Calculated properties

Compound; Space group; Case; Method; Remark; Result
LaSmThAl6; P-6m2; -; DFT-r2SCAN; -; "density ρ 5.26 g/cm3; E_hull (compound itself excluded from the hull) 36 meV atom⁻¹; density of states at the Fermi level 0.43 per eV per atom"
orthorhombic ThRhGe; No. 62; -; DFT-r2SCAN; -; net spin moment 0.00 μB per atom
orthorhombic Sc₂O₂ICl; No. 59; -; HSE06+D3; -; formation energy from the elements -2.98 eV per atom
MgNiSi; Pnma; -; DFT-r2SCAN; -; net spin moment 0.00 μB per atom
ballistically displaced Tl in GaSb subjected to +1% strain; -; -; VASP (LDA); -; "threshold energy for atomic displacement 7.92 eV; knock-on threshold electron energy 497 keV; recombination barrier 0.472 eV; relaxation volume of the defect pair -7.77 Å³"
rhombohedral CoAuO₂; No. 166; (01-12) slab; band alignment in G0W0 (on r²SCAN's bands); -; "G0W0 ionization potential 5.61 eV; E_vac − E_CBM (G0W0, most stable face) 4.61 eV"
rhombohedral Cu₂Al₃Ge; No. 160; (01-18) slab; DFT-r2SCAN; -; E_surf 1.22 J m⁻²
tetragonal ErPt₂Si₂; No. 139; (001) slab; DFT-r2SCAN; -; E_surf 1.61 J m⁻²
rhombohedral SrCdI₃; No. 148; -; HSE06+D3; -; V/N 39.6 Å³/atom
tetragonal Ca₂PBr; No. 141; -; DFT-r2SCAN; -; V/N 26.7 Å³/atom
tetragonal LaBiOSe₂; No. 129; -; r²SCAN+rVV10; -; calculated minimum direct energy gap 0.85 eV
AcPt2Pb2; P21/m; (110) surface; DFT-r2SCAN; -; E_surf 0.71 J m⁻²
orthorhombic AlOF; No. 59; (001) slab; r²SCAN+D4; -; E_vac − E_VBM 8.25 eV
cubic CeMgNi₄; No. 216; (311) slab, NSP calculation; r²SCAN+rVV10; -; E_surf 2.02 J m⁻²
VSb2; I4/mcm; -; DFT-PBE; -; formation energy from the elements -0.06 eV per atom
Bi2MoO6; Aea2; -; DFT-r2SCAN; -; formation energy from the elements -1.74 eV per atom
tetragonal TbCo₂Ge₂; No. 139; -; DFT-r2SCAN; 4f moments left out; net spin moment 0.00 μB per atom
triclinic Li₇AlTa₂O₁₀; No. 2; -; r²SCAN, harmonic; -; "lowest zone-centre optical mode frequency calculated with r2SCAN (negative if imaginary) 102 cm⁻¹; r2SCAN maximum zone-center phonon frequency without the nonanalytic correction 794 cm⁻¹; min. cell-doubling phonon freq. (r2SCAN, imaginary as negative) 53 cm⁻¹; r²SCAN minimum phonon frequency (negative if imaginary, otherwise set to 0) 0 cm⁻¹; highest lattice vibrational frequency from the r2SCAN meta-GGA 847 cm⁻¹; first moment of the normalized r2SCAN phonon density of states 399 cm⁻¹"
farringtonite Mg₃(PO₄)₂; -; (110) slab; DFT-r2SCAN; -; E_surf 0.76 J m⁻²
monoclinic LaPt₆B₂; No. 12; -; DFT-r2SCAN; -; "density ρ 15.41 g/cm3; cohesion energy 6.31 eV per atom; density of states at the Fermi level 0.329 per eV per atom"
tetragonal Ra₂BaTiO₅; No. 123; -; DFT-r2SCAN; -; "Wulff-averaged surface energy 0.53 J m⁻²; fractional area of the dominant set of symmetry-equivalent faces on the Wulff polyhedron 48 %; flatness of the equilibrium crystal shape 1.8; elongation of the equilibrium crystal shape 1; sphericity of the Wulff shape 0.82; E_f of a 5 nm nanoparticle -2.963 eV per atom"
orthorhombic AuSe; No. 69; -; vdW-DF-cx; -; net spin moment 0.00 μB per atom
MgGaB3; R-3m; -; DFT-r2SCAN; -; formation energy from the elements -0.01 eV per atom
Ce2CoGe; Pmmn; -; DFT-r2SCAN; -; formation energy from the elements -0.59 eV per atom